First-principles data

r2SCAN+rVV10 predicts that bis(cyclopentadienyl)dimethylhafnium adsorbed on a full inhibitor layer of (dimethylamino)trimethylsilane (bound by SiMe3(NMe2) + H* → SiC3H9* + C2H7N; 2.8 per nm²), less one molecule per cell, on non-crystalline SiO2 with 4.1 surface OH groups per square nanometer (1.45 nm² cell) (remark: one patch of a glass that a learned potential made; the slab has a lower form) has a closest H···O contact, H of the molecule to O of the surface of 2.31 Å, a z(Hf, precursor) − z(top heavy atom, undisturbed layer) of 1.4 Å and a net Bader charge on the adsorbed molecule of 0.01 e.

DFT-PBEsol gives a 3-atom platinum cluster supported on hydroxylated α-Al2O3(0001) bearing 15.3 bridging OH per square nanometre (lowest form found, unreacted with the surface) (remark: the same calculation in r2SCAN+rVV10 missed its lab check; the program warned about an electronic state) an energy released per atom when isolated adatoms aggregate into the cluster (positive if exothermic) of 1.36 eV, a single-atom removal energy, referenced to an isolated adatom on the surface of 2.38 eV, an E_form per atom (vs. bulk metal) of 2.85 eV and an Eb/n relative to isolated gas-phase atoms (positive = bound) of 3.57 eV.

optB88-vdW//rev-vdW-DF2 gives the reaction Pt(MeCp)(CH3)3* → Pt(CH3)3* + (MeCp)* on Si-terminated PtSi(011) (axes b < a < c) (remark: this method puts whole depositions too far uphill) a ΔrE for separately adsorbed species of -1.79 eV.

binary-encounter-Bethe (BEB) theory on Hartree-Fock orbitals with an ωB97M-V threshold predicts that gaseous Mo(CO)2(PH3) (name: dicarbonyl(phosphine)molybdenum) (remark: not checked against measurements; Hartree-Fock's electronic state may differ from DFT's) has a maximum of the total ionization cross section σ_ion(E) for electron collisions of 17.1 Å² and an energy of the electron-impact ionisation cross-section maximum of 72 eV.